First-principles data

ωB97M-V/SMD//B3LYP-D4 with no outer waters run on aqueous species CeF₂(H₂O)₇²⁺, tricapped trigonal prismatic, singlet finished: intrinsic atomic orbital charge on Ce = 1.45 e, mean intrinsic atomic orbital charge per F ligand = -0.40 e, mean intrinsic atomic orbital charge per water ligand = 0.19 e, intrinsic atomic orbital charge on the most positive H = 0.433 e